First-principles data

| Crystal | Method | Remark | Result |
|---|---|---|---|
| Au(001) on N-ended Ta2N(11−21) (ε-Fe2N structure) | r2SCAN+rVV10 | - | work of separation 1.92 J/m²; work of adhesion (at most twice the metal's surface energy) 1.92 J/m²; contact angle 67.8 degrees; spacing 1.73 Å |
| Pmc21 InGaN2(100) [wurtzite (11-20)] on Fd-3m Si(110) | r2SCAN+rVV10 | - | work of separation 2.48 J/m²; shortest distance across 1.74 Å; interface dipole -1.05 eV |
| Fm-3m Cu(111) on top of Im-3m Nb(110) | r2SCAN+rVV10 | - | work of separation 3.85 J/m²; shortest distance across 2.51 Å; contact potential 0.210 eV |
| P4/nmm ZrS(001) on top of P-1 HfZrO4(001) [baddeleyite (001)] | r2SCAN+rVV10 | this method failed a lab check: work of separation | work of separation 1.88 J/m² |